## Mo(C6H6)2 adsorbed on amorphous SiO2 with 4.1 F per nm², coverage 0.69 × 10¹⁴ cm⁻², molecular state
r2SCAN+rVV10 results
remark: one small patch, and a learned potential made the glass; the surface is metastable, as it has a lower form
net Bader charge on the adsorbate: 0.06 e
vacuum level shift on adsorption: -0.14 eV

## Ta(CH3)Cl adspecies on the Al termination of Al3Ta(110)
rev-vdW-DF2 results
net Bader charge on the adsorbate: -0.30 e
work function change on adsorption (one adsorbate per 1.4 nm²): 0.39 eV
highest harmonic wavenumber of the adsorbate: 2988 cm-1

## Ni(CO)3 on a NiSi(010) surface terminated by both Ni and Si atoms (indexed with b < a < c)
rev-vdW-DF2 results
net Bader charge on the adsorbate: -0.89 e
work function change on adsorption (one adsorbate per 1.16 nm²): 0.40 eV
highest harmonic wavenumber of the adsorbate: 2033 cm-1

## H(ads) on CoSi2(111) (Si termination, Cl precoverage 8.1 nm⁻²), surface cell area 1.12 nm²
rev-vdW-DF2 results
remark: the surface itself rearranges
net Bader charge on the adsorbate: -0.12 e
work function change on adsorption: -0.04 eV
highest harmonic wavenumber of the adsorbate: 2022 cm-1

## CH3N(C)CHCH(O)N(CH3)CH3 adsorbed on the Co (0001) facet
rev-vdW-DF2 results
net Bader charge on the adsorbate: -1.12 e
work function change on adsorption (one adsorbate per 0.85 nm²): -1.42 eV
highest harmonic wavenumber of the adsorbate: 3043 cm-1

## chd adsorbed on Ru(0001) precovered with 1.9 C6H6 per nm², 1.59 nm² cell, chd: 1,3-cyclohexadiene
rev-vdW-DF2 results
net Bader charge on the adsorbate: -0.53 e
work function change on adsorption: -0.08 eV
highest harmonic wavenumber of the adsorbate: 3006 cm-1

## Ti(NH)F adsorbed on N/Ti-terminated TiN(100)
rev-vdW-DF2 results
net Bader charge on the adsorbate: -0.39 e
work function change on adsorption (one adsorbate per 1.07 nm²): 0.38 eV
highest harmonic wavenumber of the adsorbate: 3435 cm-1

## CNC(CH3)(O)NC adsorbed on Rh(111)
rev-vdW-DF2 results
net Bader charge on the adsorbate: -0.98 e
work function change on adsorption (one adsorbate per 1.01 nm²): 0.07 eV
highest harmonic wavenumber of the adsorbate: 3064 cm-1

## H2O on the bare nickel (111) surface, coverage 1.20 × 10¹⁴ cm⁻², molecular state
r2SCAN+rVV10 results
net Bader charge on the adsorbate: 0.03 e
work function change on adsorption: -0.64 eV
magnitude of the adsorbate's Hirshfeld spin moment: 0.02 μB

## MoO(C2H5)Cl2 adsorbed on the Mo (110) facet
rev-vdW-DF2 results
net Bader charge on the adsorbate: -1.92 e
work function change on adsorption (one adsorbate per 1.12 nm²): -0.77 eV
highest harmonic wavenumber of the adsorbate: 3041 cm-1

## PCl3 on an initially clean TiO2(101) surface, anatase polymorph, coverage 0.86 × 10¹⁴ cm⁻², molecular state
r2SCAN+rVV10 results
remark: at best metastable, as a reacted form is lower in r2SCAN+rVV10
net Bader charge on the adsorbate: 0.05 e
vacuum level shift on adsorption: -0.37 eV

## BF3 on am-HfO2 with a surface OH concentration of 6.7×10¹⁴ cm⁻², coverage 0.84 × 10¹⁴ cm⁻², molecular state
r2SCAN+rVV10 results
remark: one small patch, and a learned potential made the glass; a bond of the surface opens
net Bader charge on the adsorbate: -0.06 e
vacuum level shift on adsorption: 0.45 eV

## CH3NH on a C54 TiSi2(131) surface terminated by both Si and Ti atoms (indexed with a < b < c)
rev-vdW-DF2 results
net Bader charge on the adsorbate: -0.72 e
work function change on adsorption (one adsorbate per 1.11 nm²): -0.43 eV
highest harmonic wavenumber of the adsorbate: 3347 cm-1

## CH3C(C)CH3 adsorbed on the Ir (111) facet
rev-vdW-DF2 results
net Bader charge on the adsorbate: -0.24 e
work function change on adsorption (one adsorbate per 1.03 nm²): -0.75 eV
highest harmonic wavenumber of the adsorbate: 3003 cm-1

## CH3CH(CH2)CH3* on Al/Sc-terminated Al3Sc(111)
rev-vdW-DF2 results
net Bader charge on the adsorbate: -0.74 e
work function change on adsorption (one adsorbate per 1.16 nm²): -0.44 eV
highest harmonic wavenumber of the adsorbate: 3004 cm-1

## TiCl4 adsorbed on Pt(111)-(2×2)-O with 0.25 ML O in fcc hollows, coverage 0.94 × 10¹⁴ cm⁻², molecular state
r2SCAN+rVV10 results
remark: the program warned about an electronic state; a bond of the surface opens
net Bader charge on the adsorbate: 0.15 e
work function change on adsorption: 0.24 eV

## Nb(CH3NCH2)(N(CH3)2) adsorbed on Si-terminated NbSi2(10-12)
rev-vdW-DF2 results
net Bader charge on the adsorbate: -0.84 e
work function change on adsorption (one adsorbate per 1.53 nm²): -1.11 eV
highest harmonic wavenumber of the adsorbate: 3007 cm-1

## AlCl3 adsorption on Si(100)-2×1 with a single F on each atom of every dimer, coverage 0.85 × 10¹⁴ cm⁻², molecular state
r2SCAN+rVV10 results
remark: at best metastable, as a reacted form is lower in r2SCAN+rVV10
net Bader charge on the adsorbate: 0.09 e
vacuum level shift on adsorption: 0.17 eV

## Mo(C6H6) adsorbed on Si-terminated tetragonal MoSi2(112)
rev-vdW-DF2 results
net Bader charge on the adsorbate: 0.32 e
work function change on adsorption (one adsorbate per 1.24 nm²): -0.87 eV
highest harmonic wavenumber of the adsorbate: 3098 cm-1

## HF adsorbed on the bare (111) surface of Ge in a (2×2) adatom plus rest-atom reconstruction, coverage 0.60 × 10¹⁴ cm⁻², molecular state
r2SCAN+rVV10 results
net Bader charge on the adsorbate: -0.09 e
vacuum level shift on adsorption: 0.26 eV

## CF2 adsorbed on bare NiAl(110), coverage 1.08 per nm², intact
r2SCAN+rVV10 results
remark: at best metastable, as a reacted form is lower in r2SCAN+rVV10
net Bader charge on the adsorbate: -0.25 e
work function change on adsorption: -0.12 eV

## W((CH3)3CN)(N(CH3)2)2 adsorbed on W(110)
rev-vdW-DF2 results
net Bader charge on the adsorbate: -0.72 e
work function change on adsorption (one adsorbate per 1.78 nm²): -1.17 eV
highest harmonic wavenumber of the adsorbate: 3026 cm-1

## Al(NMe2)3 adsorbed on β-Si3N4(0001) with 6.0 NH2 and 6.0 NH per nm², coverage 0.67 × 10¹⁴ cm⁻², molecular state
r2SCAN+rVV10 results
net Bader charge on the adsorbate: -0.01 e
vacuum level shift on adsorption: 0.93 eV

## H2S adsorbed on bare GaP(110), coverage 0.80 per nm², intact
r2SCAN+rVV10 results
net Bader charge on the adsorbate: 0.05 e
vacuum level shift on adsorption: -0.22 eV

## SiClI adspecies on the Si termination of TaSi2(10-12)
rev-vdW-DF2 results
remark: some starts fell apart, so it may be short-lived
net Bader charge on the adsorbate: -0.31 e
work function change on adsorption (one adsorbate per 1.53 nm²): -0.09 eV
highest harmonic wavenumber of the adsorbate: 527 cm-1

## SiClOH adsorbed on Si-terminated tetragonal WSi2(112)
rev-vdW-DF2 results
net Bader charge on the adsorbate: 0.00 e
work function change on adsorption (one adsorbate per 1.24 nm²): -0.12 eV
highest harmonic wavenumber of the adsorbate: 3696 cm-1

## SiH2Cl2 adsorbed on the hydroxylated (10-10) surface of wurtzite ZnO carrying 3.0 terminal OH, 3.0 bridging OH and 3.0 H2O per nm², coverage 0.75 × 10¹⁴ cm⁻², molecular state
r2SCAN+rVV10 results
remark: at best metastable, as a reacted form is lower in r2SCAN+rVV10
net Bader charge on the adsorbate: 0.04 e
vacuum level shift on adsorption: 0.53 eV

## Mo(NH)(PF3)2 on β-Mo2N(001) with both Mo and N atoms in the terminating layer
rev-vdW-DF2 results
net Bader charge on the adsorbate: -1.17 e
work function change on adsorption (one adsorbate per 1.62 nm²): 0.54 eV
highest harmonic wavenumber of the adsorbate: 3394 cm-1